Simulation summary

- Pb4Sn3S6Se [Cm]: r2SCAN a-axis length 14.04 angstrom, b-axis lattice constant 4.192 angstrom, c 12.80 angstrom
- Ge-III, substitutional Mn (site 1 of 2), 1 in 48: PBEsol0 (remark: doubtful) calculated widest gap in the density of states around E_F 0.780 eV, calculated energy gap between occupied and unoccupied states 0.780 eV
- trigonal La₉Co₂Sn₃ [P3̄m1, trigonal], neutral La-site vacancy (13-fold site), 28-atom cell: r2SCAN+rVV10 density of states within about 0.4 eV of the Fermi energy 0.745 states/eV per atom
- hexagonal Zr₅Ge₃ [P6₃/mcm, hexagonal], Ta dopant on a Zr site (15-fold site), 5% Ta: rev-vdW-DF2 density of states within about 0.4 eV of the Fermi energy 0.578 states/eV per atom
- orthorhombic Ag₂GeO₃ [Cmc2₁, orthorhombic]: PBEsol density of states within about 0.4 eV of the Fermi energy 0.154 states/eV per atom
- TiAg, (101) film, about 14 Å thick, with Au for the outermost Ag: LDA density of states within about 0.2 eV of the Fermi energy 0.782 states/eV per atom
- tetragonal HfPd₉Bi₂ [P4/mmm, tetragonal], neutral Pd-site vacancy (site 4 of 4), 24-atom cell: HSE06 density of states within about 0.4 eV of the Fermi energy 0.397 states/eV per atom
- (100)-oriented tetragonal Zr₂Co₂Au surface [P4/mbm, tetragonal], 10.3 Å film: PBEsol density of states within about 0.2 eV of the Fermi energy 1.111 states/eV per atom
- tetragonal Mo₈Ru [I4/mmm, tetragonal]: PET-OMAD-S (machine-learned potential) single-crystal elastic constant C44 75.80 GPa, ν (Hill average) 0.357, longitudinal wave velocity of the polycrystalline aggregate 5.955 km s⁻¹, polycrystalline transverse sound velocity 2.808 km s⁻¹, θ_D from elastic constants 380.1 K
- α-SrSiO₃ [C2/c, monoclinic], In dopant on a Sr site (site 2 of 2), 1 in 6: vdW-DF-C09 total magnetization of the cell 1 μ_B, largest atomic spin magnetic moment 0.538 μ_B
- monoclinic HfZr₂S₃Se₃ [Cm, monoclinic]: r2SCAN+D3(BJ) enthalpy of formation -1.7 eV/atom
- orthorhombic CsNaHgS₂ [Cmme, orthorhombic], Cd dopant on a Hg site, 1 in 6: HSE06 calculated widest gap in the density of states around E_F 3.418 eV, calculated energy gap between occupied and unoccupied states 3.418 eV
- tetragonal Sr₄Cu₄ScAl₃N₄ [I4mm, tetragonal]: SOGGA11 (remark: doubtful: it includes the strain energy of another functional's geometry) enthalpy of formation -0.4 eV/atom
- (001)-oriented orthorhombic In₂VO₅ surface [Cmcm, orthorhombic], 15.4 Å film: HSE06 calculated E_gap 2.1 eV
- Y2SbTe [P4/mmm], (110) surface, 18.3 Å film: r2SCAN (remark: doubtful) work function φ 3.2 eV
- rhombohedral Ti₄Bi₃Sb [R3, rhombohedral]: r2SCAN density 9.259 g cm⁻³, mean NN distance 2.848 angstrom, a-axis length 7.860 angstrom, c 9.453 angstrom, average distance from Bi to its 13 nearest neighbors 3.178 angstrom, average distance from Sb to its 13 nearest neighbors 3.166 angstrom